r²SCAN run on NiCu5 in C2/m, (100)-oriented surface, 6.1 Å slab finished: mean distance to the nearest neighbour = 2.480 Å, distance between the film's outermost nuclei = 4.129 Å, shortest distance between two atoms = 2.446 Å
GGA-PBEsol run on rock-salt NaBr in Fm-3m, (110) surface, 12.6 Å film finished: ionization energy = 5.98 eV
GGA-PBE run on VSiC2 in P3m1, Ga-on-Si substitution, 1 of 9 replaced finished: substitution energy = 1.13 eV
r2SCAN+D3(BJ)-ATM run on ordered Ga0.5Al0.5N in Cm, neutral missing N atom (site 4 of 6), supercell size: 36 atoms, reference: pure elements (remark: doubtful: it includes the strain energy of another functional's geometry) finished: defect formation energy = 6.61 eV